Simulation summary

r²SCAN+rVV10 run on Mn₂RuC₆N₆ (P3̄1m, #162), neutral ruthenium antisite on the manganese site, 30 atoms/cell finished: net spin moment of the cell = 5 μB, largest spin moment on one atom = 4.534 μB